{"formula": "Pt₆TiY", "sg": "#123", "xc": "r²SCAN", "TCR at 300 K [% per K]": 0.35, "resistivity ρ at T = 77 K [uOhm cm]": 3.1, "lowest 8 nm nanowire resistivity among the three axes at 300 K [uOhm cm]": 29, "electronic mean free path λ at T = 300 K weighted by contribution to the current [nm]": 19, "transport relaxation time τtr (Drude model, 300 K) [fs]": 23, "electronic part of the thermal conductivity at 300 K derived from the electrical resistivity via the W–F law [W/m·K]": 44}
{"formula": "Zn₂Ag₄Ca", "sg": "#139", "xc": "r²SCAN", "TCR at 300 K [% per K]": 0.35, "resistivity ρ at T = 77 K [uOhm cm]": 2.4, "lowest 8 nm nanowire resistivity among the three axes at 300 K [uOhm cm]": 26, "electronic mean free path λ at T = 300 K weighted by contribution to the current [nm]": 11, "transport relaxation time τtr (Drude model, 300 K) [fs]": 11, "electronic part of the thermal conductivity at 300 K derived from the electrical resistivity via the W–F law [W/m·K]": 61}